Computed values

MoCl5* → MoCl4* + Cl* on the Si-terminated Mo3Si(110) surface with 5.9 CH3/nm² preadsorbed, 1.35 nm² of surface per periodic cell; harmonic transition-state theory on RPBE//rev-vdW-DF2 (remark: the layer rearranges into a higher form than its reference, and a lower one may exist; may be too fast, as any rise to the separated fragments isn't counted; the reactant is unbound in this method, so this means little); log10 of the forward rate constant in s⁻¹ (200 °C) 8.4; log10 of the forward rate constant in s⁻¹ (300 °C) 9.2; log10 of the forward rate constant in s⁻¹ (400 °C) 9.8
the reaction Ir(cod)(Cp)* → Ir(Cp)* + cod* on Ir(211) precovered with 7.7 O per nm², 1.82 nm² cell, cod: 1,5-cyclooctadiene; harmonic transition-state theory on rev-vdW-DF2 (remark: this method missed its lab check on clean surfaces' barriers; may be too fast, as any rise to the separated fragments isn't counted); log10 of the forward rate constant in s⁻¹ (200 °C) -4.7; log10 of the forward rate constant in s⁻¹ (300 °C) -1.4; log10 of the forward rate constant in s⁻¹ (400 °C) 0.9